Relaxed structures from a DFT study of the reaction O-Sn(iPr)(NMe2)2* + H2O → O-Sn(iPr)(NMe2)(OH)* + HNMe2 (co-reactant's ligand exchange; following O-H* + Sn(iPr)(NMe2)3 → O-Sn(iPr)(NMe2)2* + HNMe2; the grafted Sn is bonded to one O of the surface) on α-cristobalite SiO2(101) with 4.9 single silanols per nm²

They can include metastable forms, forms that only their symmetry keeps from distorting, and reference structures, such as a clean host or a free molecule. Many lattices were held, and may come from another functional. Learned potentials proposed many of the starting structures, and made any amorphous part.

A slab (5 C, 29 H, 1 N, 65 O, 32 Si and 1 Sn atoms), relaxed in r2SCAN+rVV10 with the first 40 atoms held:
133
Lattice="12.8567 0 0 -2.0524 12.6918 0 0 0 25" pbc="T T F"
H 7.08 2.814 6
H 3.353 5.987 6
H -0.375 9.16 6
H 8.755 12.333 6
H 1.73 0.184 6.474
H 10.859 3.357 6.474
H 7.132 6.53 6.474
H 3.405 9.703 6.474
O 5.86 1.102 7.332
O 2.133 4.275 7.332
O 11.262 7.448 7.332
O 7.535 10.621 7.332
Si 6.589 2.542 7.355
Si 2.862 5.715 7.355
Si -0.866 8.888 7.355
Si 8.264 12.061 7.355
Si 2.254 0.294 7.843
O 9.266 0.518 7.774
Si 11.383 3.467 7.843
O 5.539 3.691 7.774
Si 7.656 6.64 7.843
O 1.812 6.864 7.774
Si 3.929 9.813 7.843
O 10.942 10.037 7.774
O 0 2.816 7.898
O 9.129 5.989 7.898
O 5.402 9.162 7.898
O 1.675 12.335 7.898
Si 5.232 0.017 8.345
O 2.383 1.84 8.29
Si 1.505 3.19 8.345
O 11.512 5.013 8.29
Si 10.634 6.363 8.345
O 7.785 8.186 8.29
Si 6.907 9.536 8.345
O 4.058 11.358 8.29
O 7.806 2.577 8.414
O 4.078 5.75 8.414
O 0.351 8.923 8.414
O 9.48 12.096 8.414
Si 5.379 4.891 8.85
Si 10.773 11.238 8.848
Si 9.109 1.72 8.853
O 10.409 2.677 8.865
O 6.68 5.849 8.866
Si 1.653 8.066 8.854
O 2.954 9.022 8.867
O -0.773 12.185 8.87
O 5.241 0.637 9.839
O 1.544 3.835 9.821
O 10.686 7.01 9.82
O 6.91 10.188 9.825
O 5.194 4.286 10.337
O 10.492 10.667 10.331
O 8.945 1.15 10.357
O 1.483 7.48 10.354
O 0.158 2.103 11.216
O 9.239 5.313 11.197
O 5.501 8.509 11.248
Si 4.613 0.389 11.307
Si 0.899 3.545 11.265
Si 10.02 6.731 11.254
Si 6.281 9.929 11.287
O 1.781 11.662 11.295
O -0.151 4.725 11.616
O 8.989 7.921 11.601
O 3.602 1.596 11.674
O 5.267 11.115 11.695
Si 11.063 10.812 11.836
Si 9.445 1.36 11.885
Si 5.697 4.503 11.86
Si 1.959 7.677 11.89
O -0.329 10.147 11.888
O 10.918 0.744 12.128
O 7.174 3.893 12.097
O 5.825 6.073 12.201
O 3.437 7.082 12.151
O 9.569 2.925 12.272
Si 8.713 4.29 12.346
O 2.041 9.235 12.303
O -1.641 12.364 12.273
O 5.796 0.414 12.411
Si 12.476 1.079 12.36
O 2.055 3.589 12.392
O 11.177 6.737 12.386
Si 4.994 7.446 12.367
O 7.476 9.931 12.379
Si 1.158 10.595 12.35
Si -0.362 5.868 12.744
Si 8.774 9.047 12.745
O 8.396 0.594 12.838
Si 3.381 2.748 12.799
O 4.661 3.741 12.837
O 0.914 6.861 12.829
O 10.064 10.022 12.843
Si 5.08 12.277 12.813
O -0.131 1.78 13.816
O 8.915 5.016 13.798
O 5.245 8.066 13.849
O 1.12 11.231 13.81
H 0.794 1.801 14.109
H 9.817 4.968 14.15
H 6.17 8.203 14.104
O -0.704 5.169 14.178
H 8.68 7.383 14.233
O 8.43 8.314 14.163
O 3.026 2.137 14.252
H -0.352 4.282 14.318
O 4.918 11.716 14.32
H 4.367 10.927 14.557
H 3.693 1.595 14.744
H 2.01 8.582 14.852
H 5.532 0.395 15.244
H -1.238 12.477 15.258
H 3.563 7.987 15.444
H -1.041 9.916 15.427
O 4.654 0.504 15.646
C 2.733 8.663 15.668
Sn 1.716 11.412 15.672
N 3.243 10.038 15.768
C -0.987 12.562 16.318
H 1.561 0.832 16.478
C -0.84 10.046 16.495
H 2.252 8.325 16.599
H 5.036 9.528 16.719
H -0.262 9.184 16.841
C -0.144 11.377 16.77
C 4.164 10.167 16.899
H -1.933 12.575 16.873
H 11.048 10.026 17.008
H 4.518 11.197 16.988
H 0.113 11.465 17.83
H 3.717 9.857 17.857

A slab (5 C, 29 H, 1 N, 65 O, 32 Si and 1 Sn atoms), relaxed in r2SCAN+rVV10 with the first 40 atoms held:
133
Lattice="12.8567 0 0 -2.0524 12.6918 0 0 0 25" pbc="T T F"
H 7.08 2.814 6
H 3.353 5.987 6
H -0.375 9.16 6
H 8.755 12.333 6
H 1.73 0.184 6.474
H 10.859 3.357 6.474
H 7.132 6.53 6.474
H 3.405 9.703 6.474
O 5.86 1.102 7.332
O 2.133 4.275 7.332
O 11.262 7.448 7.332
O 7.535 10.621 7.332
Si 6.589 2.542 7.355
Si 2.862 5.715 7.355
Si -0.866 8.888 7.355
Si 8.264 12.061 7.355
Si 2.254 0.295 7.843
O 9.267 0.518 7.774
Si 11.383 3.467 7.843
O 5.539 3.691 7.774
Si 7.656 6.64 7.843
O 1.812 6.864 7.774
Si 3.929 9.813 7.843
O 10.941 10.037 7.774
O 0 2.816 7.898
O 9.129 5.989 7.898
O 5.402 9.162 7.898
O 1.675 12.335 7.898
Si 5.232 0.017 8.345
O 2.383 1.84 8.29
Si 1.505 3.19 8.345
O 11.512 5.013 8.29
Si 10.634 6.363 8.345
O 7.785 8.186 8.29
Si 6.907 9.536 8.345
O 4.058 11.358 8.29
O 7.806 2.577 8.414
O 4.078 5.75 8.414
O 0.351 8.923 8.414
O 9.481 12.096 8.414
Si 5.381 4.895 8.849
Si 1.647 8.061 8.844
Si 10.779 11.244 8.846
Si 9.102 1.717 8.852
O 10.41 2.67 8.868
O 6.683 5.851 8.865
O 2.952 9.016 8.87
O -0.769 12.191 8.869
O 5.247 0.66 9.831
O 1.55 3.797 9.837
O 10.668 6.998 9.829
O 6.946 10.167 9.832
O 8.889 1.124 10.34
O 5.206 4.332 10.349
O 1.415 7.426 10.31
O 10.556 10.714 10.358
O 5.555 8.457 11.245
O 1.86 11.598 11.209
Si 4.648 0.351 11.301
O 0.169 2.059 11.256
Si 0.936 3.49 11.292
O 9.35 5.246 11.262
Si 10.072 6.694 11.295
Si 6.343 9.872 11.297
O -0.126 4.654 11.65
O 3.603 1.508 11.736
O 9.025 7.856 11.69
O 5.314 11.04 11.712
Si 1.991 7.575 11.812
Si 9.432 1.27 11.858
Si 5.743 4.505 11.867
O 3.473 6.954 11.927
Si -1.732 10.819 11.864
O 10.913 0.621 11.976
O 7.217 3.871 12.034
O -0.258 10.18 11.954
O 2.111 9.135 12.204
O 9.584 2.823 12.277
O 5.859 6.056 12.315
Si 4.974 7.405 12.335
Si 1.294 10.526 12.288
O 5.839 0.367 12.392
Si 12.418 1.046 12.362
O 2.101 3.52 12.405
Si 8.756 4.21 12.366
O 11.273 6.73 12.381
O 7.527 9.857 12.398
O -1.615 12.359 12.408
Si 3.45 2.713 12.824
O 4.718 3.708 12.814
Si -0.303 5.819 12.759
O 1.003 6.773 12.815
Si 8.849 9.019 12.807
O 10.134 10.006 12.844
Si 5.084 12.197 12.826
O 8.433 0.482 12.85
O 1.496 11.151 13.738
O 12.518 1.801 13.805
O 8.88 4.864 13.849
O 5.078 8.04 13.829
H 4.936 8.988 13.947
H 9.775 5.008 14.184
O -0.637 5.143 14.205
H -0.617 12.615 14.195
O 3.341 2.193 14.342
H -0.367 4.221 14.304
O 8.738 8.418 14.306
H -0.41 8.796 14.335
O 4.848 11.496 14.267
H 0.082 1.341 14.545
H 8.068 7.741 14.452
H 2.657 1.535 14.596
H 4.046 11.716 14.794
O 1.702 0.203 15.091
H 1.036 8.262 15.202
C -0.011 8.55 15.324
H 10.755 10.391 15.477
Sn 0.933 11.407 15.592
H -0.557 7.668 15.677
H 4.68 1.368 15.919
C -0.211 9.698 16.306
N 2.772 11.985 16.29
C 11.182 10.101 16.441
C 5.091 0.684 16.662
H 6.178 0.831 16.697
H 10.603 9.239 16.791
H 3.118 10.016 16.99
H 11.03 10.923 17.144
H 0.211 9.445 17.284
C 3.33 11.053 17.272
H 4.421 11.168 17.289
H 4.691 0.944 17.654
H 2.959 11.221 18.294
